Calculated properties

Task: estimate the r2SCAN on r2SCAN+rVV10 geometries result for reacted Zr(NMe2)4 (turned into C8H25N4Zr (with H from the slab, on O)) on α-quartz SiO2(0001) with 9.7 geminal silanols per nm² (coverage 0.70 per nm²) (remark: other products may be lower).
Answer: shift of the vacuum level by the adsorbate (relative to the adsorbate-free surface) -0.43 eV